Calculated properties

At the DFT (r2SCAN) level, the recoil ejection of HCl from the surface of HCl-dosed hydroxylated monoclinic HfO2(-111) slab with 2.3 terminal and 2.3 bridging OH nm⁻² and 6.1 HCl nm⁻² (0 K, 1.31 nm² cell, kick of HCl as one unit along the outward surface normal, not covalently bound, Cl outermost) (remark: not checked against measurements) shows an energy cost of removing a neutral HCl group with both fragment and surface held rigid of 0.38 eV.

At the DFT (r2SCAN) level, an O atom (of a hydroxyl; neighbours Zn at 2.04 Å (which has 4 O), Zn at 2.11 Å (5 O), Zn at 2.14 Å (4 O); H at 0.974 Å; 0.97 Å from the defect) at interstitial H (charge -1; as a hydroxyl; nearest metals Zn at 2.4 Å, Zn at 2.5 Å, Zn at 2.6 Å, Zn at 2.8 Å and In at 3.3 Å) in amorphous In-Zn-O with In:Zn = 1:1 (remark: such values missed their lab check; a learned potential made the glass; it may ionize in a larger cell; metals trap two of the electrons, and in HSE06 such forms are almost never as stable as charge +1) shows a ¹⁷O quadrupole coupling constant (C_Q) of -5.94 MHz and a quadrupolar asymmetry of 0.38.

At the hybrid DFT (HSE06) level, polar orthorhombic (Pca21) HfO2 with Y on 6.25% of the cation sites and W on 3.12% of the cation sites (no applied stress, one SQS realization with cell contents Hf29Y2WO64) (remark: not checked against measurements) shows a theoretical electronic band gap (counting any defect levels) of 4.10 eV.

According to transition-state theory on RPBE with r2SCAN+rVV10's prefactor, Co/Mo(2 ML)/Ru(0001) (single adatom, pseudomorphic film) (remark: not checked against measurements; functionals disagree on its spin; the added element's arrangement is assumed) has a jump rate per path in the next-easiest direction after the easiest at 25 °C of 210000 s⁻¹, a jump rate per path in the next-easiest direction after the easiest at 100 °C of 5.3e+06 s⁻¹, a jump rate per path in the next-easiest direction after the easiest at 250 °C of 2.2e+08 s⁻¹ and a jump rate per path in the next-easiest direction after the easiest at 400 °C of 1.7e+09 s⁻¹.

At the ωB97M-V with measured sublimation enthalpies level, the reaction Rh(CH2CHCHCH2)Cp(g) + 15/2 H2(g) → Rh(s) + CH2CHCHCH2(g) + 5 CH4(g) (remark: this method missed its lab check) shows a reaction enthalpy at 298 K of -5.99 eV.

At the r2SCAN with semicore states level, a Ga atom (bonded to 4 O at 1.80 to 1.88 Å) (the higher in coupling of 2 such) in amorphous In-Ga-O with In:Ga = 1:5 (no defects, quench #3) (remark: such values missed their lab check; a learned potential made the glass) shows a ⁷¹Ga QCC (C_Q) of 19.5 MHz.

According to transition-state theory on rev-vdW-DF2//r2SCAN+rVV10, the ligand transfer F* + AlCl2(CH3) → Cl* + AlFCl(CH3), which hands Cl to a top Al atom (originally bonded to 3 O and 3 F) on fluorinated alpha-Al2O3(0001), 15.3 F/nm² (1.37 nm² surface cell) (remark: r2SCAN+rVV10 missed its lab check on barriers; a surface atom is also pulled from its site; the products lie above the transition state) has a log10 of the gas-surface reaction rate per open site in s⁻¹ at 1 Torr and 150 °C, gas phase as the initial state of -13.8, a log10 of the gas-surface reaction rate per open site in s⁻¹ at 1 Torr and 250 °C, gas phase as the initial state of -11.1, a log10 of the gas-surface reaction rate per open site in s⁻¹ at 1 Torr and 350 °C, gas phase as the initial state of -9.2, a base-10 logarithm of the forward rate constant in s⁻¹ at 150 °C, with the adsorbed state as the initial state of -5.1, a base-10 logarithm of the forward rate constant in s⁻¹ at 250 °C, with the adsorbed state as the initial state of -1.8 and a base-10 logarithm of the forward rate constant in s⁻¹ at 350 °C, with the adsorbed state as the initial state of 0.4.

According to r2SCAN+rVV10//rev-vdW-DF2, CO2(ads) → CO(ads) + O(ads) on Al/Cu-terminated θ-CuAl2(101) (remark: not checked against measurements) has a surface reaction energy ΔE, each adsorbate in its own cell of -0.88 eV.